First-principles data

Compound, Space group, System, Theory, Remark, A_iso(⁷⁵As) [MHz], ⁷⁵As anisotropic hyperfine constant b (A∥ = a + 2b) [MHz]
zinc-blende GaAs, F-43m, "Zn on Ga's site next to a vacancy of As, charge +1, spin 1/2, about Cs symmetry, nucleus: As with 4 Ga at 2.45 to 2.47 Å, 2.46 Å from the atom with the most spin, mean of 2 alike", DD-PBE0 on HSE06 geometries, this charge is never the stable one; the isotropic part lacks core polarization, 21.2, 12.3